Compound & Space group & Method & Result \\
\hline
Cs$_{3}$H$_{3}$P$_{2}$O$_{8}$ & Cm & r2SCAN & hole mass (along a) 16 m_e; hole mass (along b) 21 m_e \\
Ca$_{3}$C$_{3}$Se & P1 & r2SCAN & hole mass (at 10° from a) 0.47 m_e; hole mass (at 9° from c) 1.1 m_e; hole mass (at 7° from the normal to the ac plane) 2.0 m_e \\